Calculated properties

Compound, Symmetry, System, Functional, Remark, Result, measured
TlYGe, #63, "(010) facet, t_film = 15.5 Å", DFT-PBE, -, average nearest-neighbour interatomic distance 2.970 Å; geometric slab thickness excluding atomic radii 13.51 Å; shortest interatomic contact 2.905 Å, -
AlTh2, #140, "(101) facet, t_film = 13.5 Å", DFT-PBEsol, -, E_vac − EF 3.32 eV, -
Sn2GeSi, R3m, "(11-20) surface, 6.5 Å film, hydrogen-capped", RPBE, -, VBM depth below vacuum 4.55 eV, -
ordered CdTe0.5S0.5, #123, -, DFT-PBE, doubtful: it includes the strain energy of another functional's geometry, CdTe–CdS mixing energy (Fm-3m endmembers as reference) 88.89 meV/atom, -
PdTeSe, #156, "neutral Pd vacancy, 27 atoms per supercell", DFT (LDA), -, "avg. 1NN radial relaxation around the defect (+ outward, − inward) 0.218 Å; displacement d_max of the most displaced host atom 0.360 Å", -
ordered In0.5Ga0.5Sb, #156, "(11-20) facet, t_film = 8.9 Å", LAK, -, theoretical min. direct gap 1.466 eV, "bulk In0.5Ga0.5Sb (alloy, F-43m): band gap = 0.34 eV"
PbYPS, #123, "(110) facet, t_film = 5.7 Å", DFT-PBEsol, doubtful: the gap is so narrow that the bands may be crossed or inverted, theoretical min. direct gap 0.427 eV, -
indium gallium zinc oxide (InGaZnO4), #160, -, DFT-PBE, -, lattice parameter along the a axis 3.354 Å; lattice constant c 26.09 Å; crystal density 6.153 g cm⁻³; average nearest-neighbour interatomic distance 2.008 Å; mean bond length at the Ga site for 5-fold coordination 1.957 Å, "InGaZnO4 (R-3m): density = 6.1 g/cm³ (single crystal, epitaxial film, X-ray reflectivity)"
4H-carborundum, #186, "(10-10) facet, H-terminated 5.3 Å slab", hybrid DFT (HSE06), -, theoretical min. direct gap 4.223 eV, "bulk SiC (cubic, F-43m): smallest direct gap = 6.0 eV (300 K)"
diantimony triselenide (Sb2Se3), #62, -, HSE06@PBE, -, theoretical min. direct gap 1.250 eV, "smallest direct gap = 1.17 eV (orthorhombic, 298 K)"
CoFe, P-6m2, "(11-20) surface, 6.1 Å film", DFT-PBEsol, doubtful, maximum site-projected spin moment 2.941 Bohr magnetons, -
hexagonal cadmium monosulfide, -, "(11-20) facet, t_film = 6.3 Å", MACE-MPA-0 (machine-learned potential), -, surface energy per unit area 0.34 J m-2, -